DFT results

Task: estimate the HSE06 hybrid DFT result for Mg-site Cu in cubic ordered Mg0.75Cd0.25Te in P-43m, no. 215 (ordered phase of the alloy).
Answer: d_min(Cu–Te), q = +1 2.58 angstrom, Cu displacement from the ideal lattice site, charge state +1 0.08 angstrom, d_min(Cu–Te), q = 0 2.62 angstrom, Cu displacement from the ideal lattice site, charge state 0 0.00 angstrom, d_min(Cu–Te), q = -1 2.63 angstrom and Cu displacement from the ideal lattice site, charge state -1 0.00 angstrom